triclinic C8H10O4 (P-1) by r²SCAN+rVV10 → effective mass of electrons 1.60 m_0
triclinic C16H14N2O2S (P-1) by r²SCAN+rVV10 → effective mass of electrons 15.00 m_0
brownmillerite Sr2Mn2O5 (Ima2) by r²SCAN+U → effective mass of electrons 1.60 m_0
VSbO5 (C2/c) by r2SCAN meta-GGA → effective mass of electrons 1.30 m_0
K2CrF5 (C2/c) by r²SCAN+U → effective mass of electrons 3.00 m_0
tetragonal MgCdTe2 (I-42d) by r²SCAN+rVV10 → effective mass of electrons 0.17 m_0
CaMg3Si3O10 (P-1) by r2SCAN meta-GGA → effective mass of electrons 0.45 m_0
Rb2SmTmS4 (P2/m) by r²SCAN+rVV10 → effective mass of electrons 0.56 m_0
tetragonal NaLiSeO4 (I-4) by r2SCAN meta-GGA → effective mass of electrons 0.66 m_0
Na2LaNdSe4 (P2/m) by r²SCAN+rVV10 → effective mass of electrons 0.58 m_0
orthorhombic RbLiLa2O4 (Cmcm) by r2SCAN meta-GGA → effective mass of electrons 1.00 m_0
cubic Hg3MnTe4 (P-43m) by r²SCAN+rVV10 → effective mass of electrons 0.06 m_0